We ran r²SCAN, averaged at 300 K on Li11BiO7 [C2/c] and found that its average hole effective mass is 6.01 m0. When Rh2P [Fm-3m] is calculated with GGA-PBEsol, the ω_log is 20.2 meV and the twice the first moment of the Eliashberg function α²F(ω) is 129 meV². When Ca6Ti5GeO18 [P21/c] is calculated with r²SCAN, the static relative permittivity is 127.4. We ran r²SCAN on Ta2CP [P6_3/mmc] and found that its total magnetic moment per atom is 0.00 μ_B/atom. We ran HSE06 on SrBiO3 [R3] and found that its computed energy gap is 1.26 eV. We ran r²SCAN on Ba2AlNbO6 [P-3m1] and found that its total magnetic moment per atom is 0.00 μ_B/atom. When Al(N3)Cl2 [C2/m] is calculated with r²SCAN+rVV10, the mass per unit volume is 2.34 g cm⁻³, the formation energy ΔEcp relative to the most competing phases is 297 meV atom⁻¹ and the E_coh is 4.19 eV atom⁻¹. When Re2TcB4C [P-6m2] is calculated with r²SCAN, the volume per atom is 9.2 Å^3/atom. We ran PBEsol, at 300 K with vibrations on AlSiCN [P3m1] and found that its PBEsol volume at room temperature including vibrational effects is 10.51 Å^3/atom. When Rb2Pt [P63/mmc] is calculated with r²SCAN+rVV10, the mass per unit volume is 6.28 g cm⁻³ and the E_coh is 2.56 eV atom⁻¹. When Li2PbO3 [C2/m] is calculated with r²SCAN, the ion-clamped dielectric constant is 4.26, the min. optical phonon freq. is 57 1/cm, the highest Γ-point phonon frequency including LO–TO splitting is 589 1/cm and the frequency ω for in-phase motion of lithium and its periodic copies is 290 1/cm. We ran r²SCAN on Li2Mg2TeO6 [C2/m] and found that its volume per atom is 10.4 Å^3/atom.